Simulation summary

formula  space group  case  functional  remark  result
Ca2 Ge1 Ni2  -  thin (100)-oriented layer, roughly 9 angstroms thick, using the ordered phase's crystallographic axes  r2SCAN meta-GGA  -  workfunction 2.9 eV
As2 Ba1 La1 Ni2  P-3m1  Pb_As center, 1 in every 8 substituted  OFR2  doubtful: it includes the strain energy of another functional's geometry  substitution energy E_sub 2.2 eV